Simulation summary

| Crystal | Symmetry | Functional | P-type doping limit above the valence-band top [eV] | N-type doping limit below the conduction-band bottom [eV] |
|---|---|---|---|---|
| ordered GeTe0.5Se0.5 | #160 | the study of doping limits (r2SCAN+rVV10, against HSE06's band edges) | -0.48 | 0.58 |
| Al1 Mo1 O4 | #12 | the study of doping limits (r2SCAN, against HSE06's band edges) | 1.24 | -0.77 |